Within r2SCAN-D4//ωB97X-D3(BJ), the gas-phase dissociative electron attachment e⁻ + Hf(OMe)4(NCMe) → Hf(OMe)3(NCMe)⁻ + OCH3 (NCMe: acetonitrile) (remark: not checked against measurements) is found to have a thermochemical threshold at 0 K of 2.53 eV. Within B2GP-PLYP-D3(BJ)//ωB97X-D3(BJ), the gas-phase dissociative electron attachment e⁻ + SeMe(NEt2) → Se(NEt2)⁻ + CH3 (remark: not checked against measurements) is found to have a thermochemical threshold at 0 K of 0.67 eV.